DFT results

HSE06 on r2SCAN geometries run on amorphous InGaZnO4 with a low mass density of 4.75 g cm⁻³, O atom (bonded to 2 In and 1 Ga; 3.68 Å from the defect) at an O vacancy (charge +2; the missing O was bonded to 1 In and 2 Ga; nearest metals In at 2.0 Å, Ga at 2.7 Å, Ga at 3.0 Å, Ga at 3.2 Å and Ga at 3.7 Å) (remark: such values missed their lab check; a learned potential made the glass; includes a lasting rearrangement of the glass) finished: ¹⁷O NMR quadrupolar coupling parameter C_Q = 3.94 MHz